First-principles data

1. ordered Si0.4375Ge0.5625 (P3m1, #156), +2.4% uniaxial strain parallel to [0001]: Tersoff (force field) (remark: without LO-TO splitting) ω_max(Γ) 496 cm^-1
2. Sn2Se3 (P-3m1): rVV10 N(E) within ~0.2 eV of EF 0.464 states/eV per atom